DFT results

| formula | space group | method | remark | result | experimental value |
|---|---|---|---|---|---|
| NaMn2Cl6 | C2/m | r2SCAN+U | - | energy above hull 5 meV/atom; density 2.67 g/cm³ | - |
| monoclinic NaAg₂NiF₆ | No. 14 | r2SCAN+U | - | nearest neighbours (Ni–F) 1.99 Å; nearest neighbours (Na–F) 2.21 Å; nearest neighbours (Ag–F) 2.24 Å | - |
| Sr2AuSn3 | Fmmm | r2SCAN | - | electrons per atom (filled shells, Au 5d) 9.7; band centre from the Fermi level (filled shells, Au 5d) -4.97 eV; electrons per atom (filled shells, Sn 5s) 1.5; band centre from the Fermi level (filled shells, Sn 5s) -7.82 eV; electrons per atom (filled shells, Sn 5p) 3.4; band centre from the Fermi level (filled shells, Sn 5p) -2.62 eV | - |
| monoclinic Nb₆CP₂ | No. 14 | r2SCAN | - | absorption of a small sphere in water (400 to 700 nm) 12 μm²/μm³; absorption of a small sphere in water (700 to 1350 nm) 4.1 μm²/μm³ | - |
| K5(AsO4)F2 | Amm2 | r2SCAN | - | mean Bader basin volume (K) 19.9 Å³; mean Bader basin volume (As) 8.3 Å³; mean Bader basin volume (O) 18.8 Å³; mean Bader basin volume (F) 18.1 Å³ | - |
| monoclinic KTlZnBr₄ | No. 11 | r2SCAN+rVV10 | - | distance to the next valence band 0.00 eV | - |
| EuSe | Pm-3m | r2SCAN+rVV10 | - | bulk over shear modulus 2.52; longitudinal sound speed 3.31 km/s; transverse sound speed 1.68 km/s; mean sound speed 1.89 km/s; Debye temperature 191 K; minimum lattice thermal conductivity 0.43 W/(m K) | EuSe (NaCl type, Fm-3m): Debye temperature 232 K (from elastic constants) |
| monoclinic Mg₂TaNi₃Sb₃ | No. 9 | r2SCAN | - | elastic constant (C46) -1.0 GPa | - |
| La10MgTi7O30 | P3 | r2SCAN shifted to the HSE06 gap | - | refractive index at 589 nm (across c) 2.32; refractive index at 589 nm (along c) 2.20 | - |
| rhombohedral Ba₈Rh₃S | No. 166 | r2SCAN+rVV10 | - | mean Bader charge (Ba) 0.87 e; mean Bader charge (Rh) -1.74 e; mean Bader charge (S) -1.47 e | - |
| cubic TiMn₄Sn | No. 216 | r2SCAN | - | theoretical band gap with spin-orbit coupling 0.00 eV | - |
| ZnSnF4 | C2/c | HSE06 | - | theoretical least direct gap 4.49 eV; theoretical band gap with spin-orbit coupling 4.31 eV; theoretical least direct gap with spin-orbit coupling 4.47 eV | - |
| tetragonal NdRuSi₃ | No. 107 | r2SCAN | - | permittivity at 633 nm (ε1) 2.1; permittivity at 633 nm (ε2) 25 | - |
| orthorhombic YIr₂B₂ | No. 70 | r2SCAN | metallic, and in good metals electrons carry most of the heat | bulk over shear modulus 4.21; longitudinal sound speed 4.95 km/s; transverse sound speed 2.10 km/s; mean sound speed 2.37 km/s; Debye temperature 289 K; minimum lattice thermal conductivity 0.85 W/(m K) | - |
| triclinic SrCr₂(P₂O₇)₂ | No. 2 | r2SCAN+U | - | electron mass (along [1−1−1]) 0.80 m_e; electron mass (at 6° from [01−1]) 3.6 m_e; electron mass (at 22° from the normal to the bc plane) 13 m_e | - |
| tetragonal Nb₄VMo₅ | No. 123 | r2SCAN | - | mean Bader charge (Nb) 0.56 e; mean Bader charge (V) 0.66 e; mean Bader charge (Mo) -0.58 e | - |
| Mg3Ag4In | P4/mmm | r2SCAN | - | bulk modulus 75 GPa | - |
| tetragonal YRh₂IrC | No. 123 | r2SCAN | metallic, and in good metals electrons carry most of the heat | bulk over shear modulus 2.74; longitudinal sound speed 5.38 km/s; transverse sound speed 2.67 km/s; mean sound speed 2.99 km/s; Debye temperature 366 K; minimum lattice thermal conductivity 1.0 W/(m K) | - |
| Cs2TlAgBr4 | Cmcm | r2SCAN+rVV10 | - | nearest neighbours (Ag–Br) 2.63 Å; nearest neighbours (Tl–Br) 3.23 Å; nearest neighbours (Cs–Br) 3.54 Å | - |
| metavariscite AlPO₄·2H₂O | - | r2SCAN | - | electron mass (at 9° from c) 0.50 m_e; electron mass (along b) 0.51 m_e; electron mass (at 9° from the normal to the bc plane) 0.52 m_e | - |
| monoclinic La₂WO₆ | No. 13 | r2SCAN | - | elastic constant (C11) 188 GPa; elastic constant (C12) 95.7 GPa; elastic constant (C13) 90.3 GPa; elastic constant (C22) 245 GPa; elastic constant (C23) 104 GPa; elastic constant (C33) 195 GPa | - |
| CaRhPdSn2 | P4/nmm | r2SCAN | - | shear modulus 30.2 GPa; Young's modulus 81.8 GPa; Poisson ratio 0.36; density 7.45 g/cm³; hydrostatic bulk modulus 93.9 GPa; universal anisotropy index 0.22 | - |
| tetragonal Tl₄UO₂(PO₄)₂ | No. 137 | r2SCAN | - | electrons per atom (filled shells, U 5f) 2.5; band centre from the valence band top (filled shells, U 5f) -2.24 eV; electrons per atom (filled shells, P 3p) 1.1; band centre from the valence band top (filled shells, P 3p) -5.00 eV; electrons per atom (filled shells, O 2p) 4.8; band centre from the valence band top (filled shells, O 2p) -2.75 eV | - |
| tetragonal Mn₂Pu₃N₆ | No. 139 | r2SCAN | - | states at the Fermi level 0.68 per eV per atom | - |